{"formula": "cubic Mg₂P", "sg": "Fm3̄m", "case": "wavelength: 532, thickness: 10", "xc": "PBEsol, for the best-conducting or the mean polarisation", "lowest plasmon energy (best-conducting or mean polarization) [eV]": 2.65}
{"formula": "BaMg3In2", "sg": "P6/mmm", "case": "wavelength: 250, thickness: 10", "xc": "PBEsol, for the best-conducting or the mean polarisation", "lowest plasmon energy (best-conducting or mean polarization) [eV]": 9.66}
{"formula": "triclinic AgIBr", "sg": "P1̄", "xc": "r2SCAN, for the best-conducting or the mean polarisation", "lowest plasmon energy (best-conducting or mean polarization) [eV]": 2.98}
{"formula": "cubic SrY₃Bi₄", "sg": "Pm3̄m", "xc": "r2SCAN, for the best-conducting or the mean polarisation", "lowest plasmon energy (best-conducting or mean polarization) [eV]": 12.43}